DFT-r2SCAN predicts that a Pd-on-Ga substitution (PdGa) in beta-Ga2O3 (Ga site with 6 O ligands, mean bond length 2.00 Å, net spin moment 0 μB when the charge is +1 and 1 μB when it is 0) (remark: the host also self-traps holes; such energies were too low in their lab check) has a vertical luminescence energy for valence-band hole capture, initial defect charge 0 of 0.70 eV and a vertical absorption energy for exciting a valence band electron to the defect at charge +1 of 2.85 eV. DFT-HSE06 predicts that Cl_O in amorphous In-Ga-Zn-O (In:Ga:Zn = 3:1:1) (oxygen site, original nearest neighbors: Zn 2.07 Å, In 2.12 Å, In 2.16 Å, In 2.22 Å) (remark: a learned potential made the glass; not checked against measurements; one site in one model) has a Fermi level, counted upwards from the conduction band minimum, at which the ion takes two electrons and parts into a neutral O vacancy and a distant ion (charge +1) of 0.43 eV. DD-RSH-CAM predicts that an Au interstitial (Au_{i}) in As2Se3 (No. 12) (remark: a lower state may be missing; spin-orbit coupling matters here, and is left out; less sure for a partly filled d or f shell; this method missed its lab check) has an ε(+/-) − Ev of 0.66 eV and an Ec − ε(+/-) of 0.28 eV. HSE06 on r2SCAN+rVV10 geometries gives t-ZrO2 (space group P42/nmc) with 6.25% Sc on cation sites, 1.56% compensating V_O and 3.12% uncompensated V_O, each per O site (cell and ions relaxed to zero stress, single Zr30Sc2O61 SQS cell) (remark: not checked against measurements) a theoretical bandgap energy (counting any defect levels) of 1.92 eV. HSE06-D3(BJ)//r2SCAN+rVV10 with a CCSD(T) cluster correction gives the etch step (*Si)3SiBr + Cl(g) → Si-Cl-Si, with the radical bridging the two atoms whose bond has parted (Cl• breaking the Si-Si back bond) on Si(111) with one Br bonded to every outermost Si atom (surface unit cell of 1.15 nm²) (remark: this method missed its lab check on barriers; a higher saddle may lie on the way; a lower path may exist; any barrier to the etchant's arrival is left out; semilocal DFT tends to lower or remove radicals' barriers; the saddle covers only a later part of the step; the saddle covers only part of the step) a reverse barrier height referenced to an intermediate of 0.23 eV. binary-encounter-Bethe (BEB) theory on Hartree-Fock orbitals with an ωB97M-V threshold predicts that gaseous SiI (name: iodosilylidyne radical) (remark: this method missed its lab check) has a maximum total electron-impact ionization cross section of 9.65 Å². DFT-PBEsol gives the band of the twist of CH2 bonded to C and N (mixed with the wag of CH2 bonded to C and N; the higher in wavenumber of 2 such; one mode per cell) at the reacting site before the step (O)2Hf(NEtMe)2* + H2O → (O)2Hf(NEtMe)(OH)* + HNEtMe (earlier: Hf(NEtMe)4 binds at O-H and loses NEtMe as HNEtMe, then the grafted group loses NEtMe as HNEtMe to another O-H) on amorphous SiO2 with a surface OH density of 4.1 nm⁻² (1.5 nm² supercell) (remark: not checked against measurements; one small patch, and a learned potential made the glass; rough, from few k-points) an infrared intensity per cell, sum of the two in-plane polarizations of 6.0 km/mol. LAK on r2SCAN geometries predicts that an O atom (bonded to 3 In and 1 Zn; 2.55 Å from the defect) at an O vacancy with one H 2.8 Å away (charge -1; as H on metal; the missing O was bonded to 4 In; the metals nearest to the vacant site are In at 1.7 Å, In at 2.0 Å, In at 2.2 Å, In at 2.4 Å and Ga at 3.4 Å) in a-InGaZnO (In:Ga:Zn = 3:2:1) (remark: such values missed their lab check; a learned potential made the glass; it may ionize in a larger cell; metals trap two of the electrons, and in HSE06 such forms are almost never as stable as charge +1) has a ¹⁷O quadrupolar coupling constant C_Q of 3.27 MHz. harmonic transition-state theory on RPBE//rev-vdW-DF2 predicts that the reaction Al(N(CH3)2)3* → Al(N(CH3)2)2* + N(CH3)2* on Al-terminated θ-CuAl2(001) precovered with 6.6 I per nm² (1.83 nm² cell) (remark: the surface itself rearranges; only an estimate, as no saddle converged; may be too fast, as any rise to the separated fragments isn't counted; further bonds break past the saddle) has a log10 of the reactive sticking coefficient at 300 °C, neglecting site blocking by the layer of -44.6. HISS gives a Be-vacancy complex (BeC–VC) in C (No. 227) (total magnetization (μB): 1 for q = -1, 2 for q = -2) (remark: such values missed their lab check) a full width at half maximum of the emission band at 0 K for electron capture at charge -1 of 0.34 eV. DFT-r2SCAN predicts that an In atom (bonded to 5 O; 2.61 Å from the defect) at interstitial H (charge +1; as a hydroxyl; nearest metals Zn at 2.3 Å, Ga at 2.5 Å, In at 2.6 Å, In at 3.4 Å and In at 3.4 Å) in a-InGaZnO (In:Ga:Zn = 4:1:1) (remark: not checked against measurements; a learned potential made the glass; includes a lasting rearrangement of the glass; without the cell's charged background, about 0.2 eV higher per unit of positive charge; with the core hole its sign may differ) has an initial-state indium 1s core-electron binding energy minus its mean value in the film without defects of 0.10 eV and a ΔEB(In 1s, initial state) with respect to the same site in the defect-free cell of 0.11 eV. optB88-vdW//rev-vdW-DF2 predicts that the elementary step W(C6H6)* + * → W* + C6H6* on W(110) (remark: the same calculation in rev-vdW-DF2 missed its lab check; an adsorbate's ring lies on the surface, and has nearly left its metal) has a barrier height from the adsorbed reactant to the transition state of 0.33 eV. r2SCAN ΔSCF gives an O atom (neighbours Ga at 1.87 Å (which has 4 O), Ga at 1.88 Å (4 O), Ga at 1.91 Å (3 O); 2.73 Å from the defect) at interstitial H (charge -1; as H on metal; nearest metals Ga at 1.6 Å, Zn at 2.2 Å, Zn at 2.8 Å, Ga at 2.9 Å and Ga at 3.0 Å) in amorphous Ga-Zn oxide (Ga:Zn = 5:1) (remark: not checked against measurements; a learned potential made the glass; usually not the lowest form at this charge; without the cell's charged background, about 0.2 eV higher per unit of positive charge) an O 1s binding energy relative to the average for oxygen in the defect-free film of 0.73 eV. r2SCAN+rVV10 gives the band of the Hf-O stretch of OH bonded to three Hf (mixed with the symmetric Hf-O stretch of OH bonded to two Hf; the higher in wavenumber of 2 such; one mode per cell) at the reacting site before the step O-H* + O-HfCl3* → (O)2HfCl2* + HCl (earlier: HfCl4 binds at O-H and loses Cl as HCl; one surface proton had also moved) on hydroxylated monoclinic HfO2(001) (bridging OH density 7.6 nm⁻²) (1.1 nm² supercell) (remark: such values missed their lab check in r2SCAN+rVV10; less sure, as it couples to atoms that were held) a vibrational frequency in the harmonic approximation of 509 cm^-1. detailed balance with unit sticking on r2SCAN+rVV10//rev-vdW-DF2 gives Al(EtCp)(CH3)2 adsorbed on Al-terminated Ni2Al3(10-11) (remark: the same calculation in rev-vdW-DF2 missed its lab check on binding energies; an adsorbate's ring lies on the surface, and has nearly left its metal) a base-10 logarithm of the desorption rate constant in s⁻¹ at 200 °C of -3.5, a base-10 logarithm of the desorption rate constant in s⁻¹ at 300 °C of 0.4 and a base-10 logarithm of the desorption rate constant in s⁻¹ at 400 °C of 3.1. harmonic transition-state theory on r2SCAN+rVV10//rev-vdW-DF2 predicts that the reaction Ru(dmbd)(CO)2* → Ru(dmbd)(CO)* + CO* on Ru(10-15) (dmbd: 2,3-dimethylbutadiene) (remark: the same calculation in rev-vdW-DF2 missed its lab check on barriers; a bond is so stretched that an adsorbate may be little more than its pieces; the path may not begin at the reactant's pose; no saddle, as the path falls straight to the products) has a log10 kf(200 °C) in s⁻¹ of 12.4, a log10 kf(300 °C) in s⁻¹ of 12.5 and a log10 kf(400 °C) in s⁻¹ of 12.6. PBE0-D3(BJ)/SMD//B3LYP-D4 gives the aqueous cleavage of the Si-C bond of SiF3-CH2NH2 (a cluster model of a low-k film, as made or after a plasma) by F⁻ (3 further explicit waters, etchant at 1 mol/L, associative path) (remark: this method missed its lab check; the change with temperature is unreliable) a log10 of the Eyring rate constant per bond (s⁻¹) at 80 °C and 1 M etchant of -4.9. RPBE on rescaled r2SCAN geometries predicts that the F-H complex (off-center substitutional F at the Al site, interstitial H) in Al (No. 225) (108-site cell, d(F–H) = 2.66 Å, 1 host neighbor in common, CN(F–Al) = 3, CN(H–Al) = 4) (remark: not checked against measurements; may include binding to the vacancy beside F; the interaction reaches far, so further shells and periodic images may matter) has a binding energy (positive for attraction) of 0.027 eV. transition-state theory on r2SCAN+rVV10 gives Ru/Os(0001) (single adatom, B step, triangular microfacet) (remark: this method missed its lab check on barriers; functionals disagree on its spin) a rate constant k(25 °C) per path for terrace hops of 8100 s⁻¹, a rate constant k(100 °C) per path for terrace hops of 430000 s⁻¹, a rate constant k(250 °C) per path for terrace hops of 4e+07 s⁻¹ and a rate constant k(400 °C) per path for terrace hops of 5e+08 s⁻¹. LAK on r2SCAN geometries gives a Ga atom (bonded to 4 O; 3.70 Å from the defect) at interstitial H (charge -1; as a hydroxyl; nearest metals Ga at 2.4 Å, Zn at 2.5 Å, Zn at 3.1 Å, Ga at 3.1 Å and Zn at 3.2 Å) in amorphous Ga-Zn oxide (Ga:Zn = 2:1) (remark: such values missed their lab check; a learned potential made the glass; it may ionize in a larger cell; metals trap two of the electrons; the sign means little, as η is near 1) a gallium-71 quadrupolar coupling C_Q of -22.5 MHz. DFT-PBEsol gives Pt_5/ZnO(10-10) (wurtzite, bare surface) (lowest-energy structure found, unreacted with the surface) (remark: the same calculation in r2SCAN+rVV10 missed its lab check; the intact adatom is only metastable) an energy released per atom when isolated adatoms aggregate into the cluster (positive if exothermic) of 1.54 eV. DFT (LDA) predicts that yttrium-substituted tetragonal HfO2 (P42/nmc) with a cation doping level of 12.5%, a compensating vacancy concentration of 3.12% of O sites and sequential dopant filling of adjacent cation layers parallel to (010) of the ferroelectric phase (σ = 0, Hf28Y4O62 supercell) (remark: the same calculation in r2SCAN+rVV10 missed its lab check; the tetragonal cell is distorted, and is tetragonal only on average) has an energy difference from the polar Pca2_1 phase, E − E(Pca2_1) of -11.4 meV per formula unit. HSE06+D3(BJ) gives S_O near the interface of monolayer MoS2 capped with amorphous SiO2 (7.0 Å deep in the a-SiO2 layer measured from interface 2, bonded to 2 Si) (remark: one site in one model) a total spin magnetic moment (q = 0) of 0.00 Bohr magnetons, a shortest bond length of the S atom, to Si, charge state 0 of 2.095 Å and a Q(S) from IAO analysis, charge state 0 of -0.44 e. rev-vdW-DF2 on r2SCAN+rVV10 geometries gives one He atom in GeSe in the amorphous state (guest in the most stable position of one cell, its centre 3.37 Å from the nearest atom of the empty glass, nearest guest–host pair He–Se at 3.42 Å) (remark: not checked against measurements; a learned potential made the glass) a binding energy of the dissolved species in the host (free gas as zero, negative if bound) of -0.03 eV. optB88-vdW//rev-vdW-DF2 gives the surface reaction RhCl3(ads) → RhCl2(ads) + Cl(ads) on Al/Rh-terminated RhAl(110) initially covered with 11.9 H adatoms per nm² (1.01 nm² surface supercell) (remark: the same calculation in rev-vdW-DF2 missed its lab check on clean surfaces' barriers; any barrier to entering the layer is left out) an ETS relative to the gas-phase reactant of -4.12 eV. TASK gives a regular Zn atom (as a self-trapping site) near the interface of amorphous HfO2 on amorphous InGaZn4O7 (6.8 Å deep in the a-InGaZn4O7 layer measured from interface 1, bonded to 4 O) (remark: one site in one model; shallow levels aren't counted) a stable charge state across the a-InGaZn4O7 band gap of 0.00 e. ωB97M-V/SMD//B3LYP-D4 predicts that the aqueous cleavage of the Si-O bond of Si(OH)2F-OSi(OH)3 (a cluster model of SiO2) by water (4 further explicit waters, in pure water, associative path) (remark: this method missed its lab check; the change with temperature is unreliable) has a Gibbs energy of activation at 80 °C taken as the largest increase from the reactants or any preceding minimum of 63.6 kJ/mol, a log10 of the Eyring rate constant per bond (s⁻¹) in pure water at 80 °C of 3.5, a Gibbs energy of activation at 160 °C taken as the largest increase from the reactants or any preceding minimum of 83.1 kJ/mol and a log10 of the Eyring rate constant per bond (s⁻¹) in pure water at 160 °C of 2.9. r2SCAN on HSE06 geometries predicts that a B-on-Si substitution next to antisite O on the N sublattice (BSi–ON) in Si2N2O (No. 36) (-1 charge state, S = 1/2, symmetry close to C1) (remark: this charge is never the stable one) has a N↑ − N↓ summed over all B atoms of 0.49 electrons, a N↑ − N↓ summed over all N atoms of 0.17 electrons, a N↑ − N↓ summed over all O atoms of 0.14 electrons and a N↑ − N↓ summed over all Si atoms of 0.19 electrons. DFT-HSE06 predicts that Mn on Ga's site next to Zn on Ga's site in wurtzite GaN (P63mc) (charge -1, spin 2, about Cs symmetry, nucleus: N with 1 Mn at 1.89 Å, 2 Ga at 1.91 Å and 1 Zn at 2.09 Å, 1.89 Å from the atom with the most spin) (remark: the sign means little, as η is near 1) has a CQ(¹⁴N) of 1.13 MHz and a quadrupole asymmetry parameter of 0.96. HSE06 ΔSCF on r2SCAN+rVV10 geometries gives an Al atom (bonded to O and 2 C, and to O of the surface) of intact adsorbed AlMe2(OiPr) on OH-terminated m-ZrO2(-111) (4.5 bridging OH nm⁻²) (adsorbate coverage of 0.75 per nm²) (remark: not checked against measurements; a bond of the surface opens) an Al 2p3/2 binding energy shift vs. gaseous dimethylaluminum isopropoxide (reference Al bonded to O and 2 C) of -1.63 eV. r2SCAN molecular dynamics predicts that one impact of a neutral 25 eV H atom on reconstructed β-Si3N4(0001) surface, free of adsorbates (target at 0 K, bombarded at normal incidence, line of incidence 1.78 Å from N (0.8 Å below the surface) and 0.46 Å from Si (1.9 Å below), depth zero at the highest host atom, negative on the vacuum side) (remark: one trajectory, not a mean) has a distance from the projectile to the nearest atom at 5.2 fs of 0.99 Å, a distance from the projectile to the nearest atom at 6.2 fs of 1.40 Å, a distance from the projectile to the nearest atom at 10.2 fs of 1.41 Å, a distance from the projectile to the nearest atom at 15.2 fs of 1.65 Å, a distance from the projectile to the nearest atom at 20 fs of 1.82 Å and a distance from the projectile to the nearest atom at 23.8 fs of 3.02 Å. ωB97M-V/C-PCM//B3LYP-D4 predicts that the aqueous cleavage of the Si-O bond of Si(OSiH3)(OH)2-OSiH3 (a cluster model of SiO2) by water (1 further explicit water, in pure water, associative path) (remark: this method missed its lab check) has a reactant-complex free energy at 25 °C, referenced to the free reactants of 13.5 kJ/mol, a free energy of TS1 with respect to the isolated reactants at 25 °C (Si–O formation with 2 H transfers) of 113.0 kJ/mol, a free energy of the adduct intermediate relative to the isolated reactants at 25 °C of 77.9 kJ/mol, a ΔG of TS2 vs. separated reactants (Si–O cleavage, 25 °C) of 77.4 kJ/mol and a ΔG of the product complex vs. separated reactants (25 °C) of 29.4 kJ/mol.